Within r2SCAN, a neutral Te-on-Pb antisite (site 1 of 4) in Pb4CdSe2Te3 (Cm) (30-atom cell, from the pure elements) is found to have a formation energy E_f of 2.03 eV.
Within r²SCAN+D3(BJ)+SOC, a neutral Sr interstitial in SrZr2Pt2 (I4/mmm) (25-atom cell, from the pure elements) (remark: doubtful: it includes the strain energy of another functional's geometry) is found to have a formation energy E_f of 3.31 eV.
Within r2SCAN, a neutral vacant Pd site (next to 2 Al, 2 Hf and 8 Pd) in HfPd₆Al intermetallic (No. 123) (32-atom simulation cell, with respect to the elemental phases) is found to have a formation energy E_f of 1.86 eV.
Within LDA, a neutral In vacancy (site 2 of 3) in Ca2RhIn8 (P4/mmm) (33-atom cell, from the pure elements) (remark: doubtful: it includes the strain energy of another functional's geometry) is found to have a formation energy E_f of 1.22 eV.
Within HSE06, a neutral vacant N site (next to 4 In, 1 Sc and 1 Y) in yttrium scandium indium nitride YScIn₂N₄ (No. 139) (32-atom simulation cell, with respect to the elemental phases) (remark: doubtful: it includes the strain energy of another functional's geometry) is found to have a formation energy E_f of 1.97 eV.
A neutral P-on-In antisite (next to 2 P and 2 Sb) in In2Ga8P5Sb5 (Cm) (40-atom cell, from the pure elements) was studied in r2SCAN, where its formation energy E_f equals 2.00 eV.
A neutral vacant S site (site 1 of 3) in Sn₃HfS₇Se (No. 160) (24-atom simulation cell, with respect to the elemental phases) was studied in r²SCAN+D3(BJ)+SOC (remark: doubtful: it includes the strain energy of another functional's geometry), where its formation energy E_f equals 1.97 eV.
A neutral vacant Ga site in Mg₄Au₃Ga intermetallic (No. 123) (32-atom simulation cell, with respect to the elemental phases) was studied in HSE06 (remark: doubtful: it includes the strain energy of another functional's geometry), where its formation energy E_f equals -0.08 eV.
A neutral vacant Mn site (next to 2 Co, 1 Fe, 3 Mn and 6 Ni) in Mn₂Fe₃Co₂Ni₃ intermetallic (No. 6) (30-atom simulation cell, with respect to the elemental phases) was studied in PBEsol (remark: doubtful), where its formation energy E_f equals 1.78 eV.
Within r²SCAN+D3(BJ), a neutral vacant Pt site (site 2 of 2) in titanium platinum selenide TiPt₃Se₈ (No. 164) (36-atom simulation cell, with respect to the elemental phases) is found to have a formation energy E_f of 3.53 eV.
A neutral H interstitial in LaAl3Ge2 (P63/mmc) (48-atom cell, from the pure elements) was studied in r²SCAN+rVV10 (remark: doubtful: it includes the strain energy of another functional's geometry), where its formation energy E_f equals -0.04 eV.
A neutral Co-on-Si antisite defect in cobalt titanium silicide CoTi₂Si₂ (No. 127) (30-atom simulation cell, with respect to the elemental phases) was studied in r²SCAN+rVV10, where its formation energy E_f equals 2.16 eV.
Within r²SCAN+SOC, a neutral vacant Sb site in hafnium titanium gallium antimonide Hf₃Ti₇Ga₃Sb₃ (No. 189) (32-atom simulation cell, with respect to the elemental phases) (remark: doubtful: it includes the strain energy of another functional's geometry) is found to have a formation energy E_f of 3.93 eV.
A neutral vacant Ir site in Sr₂CaIr intermetallic (No. 62) (32-atom simulation cell, with respect to the elemental phases) was studied in r2SCAN, where its formation energy E_f equals 1.08 eV.
Within SevenNet-0 (machine-learned potential), a neutral Al vacancy (next to 4 Al, 1 Nb and 7 Ti) in Ti5NbAl6 (Immm) (36-atom cell, from the pure elements) is found to have a formation energy E_f of 2.40 eV.
Within r²SCAN+SOC, a neutral Pt-on-Ti antisite defect (15-fold site) in Ti₅Pt₃ intermetallic (No. 193) (Ti-rich environment, 32 atoms per supercell) (remark: doubtful: it includes the strain energy of another functional's geometry) is found to have a formation energy E_f of 2.45 eV.